First-principles data

With r²SCAN, we obtain for Li3BiMg2O6 (C2/m, monoclinic) a ΔHf of -2.1 eV atom⁻¹. With r2SCAN+rVV10 shifted to the HSE06 gap, we obtain for Hg3AsSe4I (P63mc, hexagonal) a refractive index extrapolated to infinite wavelength of 2.85, an electronic part of the relative permittivity (εel) of 8.12, a refractive index at 589 nm of 3.49, a double refraction at long wavelengths of 0.302, a birefringence Δn at 589 nm of 0.762 and an energy at which direct absorption first reaches 1 per micrometre of 2.09 eV.